At the ωB97M-V//r²SCAN+rVV10 level, F2 on hydroxylated m-HfO2(-111) (2.3 terminal OH, 2.3 bridging OH, 2.3 H2O per nm²) (coverage 0.76 per nm², reacted: split into 2 × F (on Hf), 1 F-F bond opened) (remark: not checked against measurements; other products may be lower) shows an adsorption energy with surface reaction, referenced to the gas-phase molecule (exothermic negative) of -3.90 eV.
According to rev-vdW-DF2//r²SCAN+rVV10, BF3 adsorbed on clean Si(100)-(2×2), primitive cell, buckled dimers (coverage 0.85 per nm², reacted: split into BF2 (on Si) and F (on Si), 1 B-F bond opened) (remark: the same calculation in r2SCAN+rVV10 missed its lab check; other products may be lower) has an adsorption energy with surface reaction, referenced to the gas-phase molecule (exothermic negative) of -1.47 eV.